Simulation summary

Formula & Case & Functional & Remark & Formation energy (charge -2) [eV] \\
\hline
interstitial O in amorphous In-Zn oxide (In:Zn = 5:1) & at a site where it rests at charge 0 as a peroxide ion, with O bonded to In at 2.19 Å, In at 2.20 Å, In at 2.64 Å, and O bonded to In at 2.13 Å, In at 2.29 Å, Fermi level at the conduction band minimum, against ½O2 & DD-PBE0 & a learned potential made the glass; not checked against measurements, and a related check on crystals missed; one site in one model & -0.26 \\